At the DFT (r2SCAN) level, V₂Pd₉Al (P4/mmm, tetragonal) shows a ρλ along the worst axis of 46.6 ×10⁻¹⁶ Ω m². At the DFT (r2SCAN) level, Ag₅Au₅Ga₂ (C2/m, monoclinic) shows a theoretical band gap with SOC of 0.00 eV.